Computed values

When the 24 In atoms in a-InGaZnO4 at a low density of 5.24 g/cm³ (defect-free, quenched sample 7) is calculated with DFT (r2SCAN) (remark: not checked against measurements; a learned potential made the glass), the initial-state In 1s core-level shift (CLS) from the mean binding energy of all In sites, averaged over the 4 with 4 O nearest neighbours is 0.16 eV, the initial-state In 1s core-level shift (CLS) from the mean binding energy of all In sites, averaged over the 14 with 5 O nearest neighbours is -0.08 eV and the initial-state In 1s core-level shift (CLS) from the mean binding energy of all In sites, averaged over the 6 with 6 O nearest neighbours is 0.08 eV.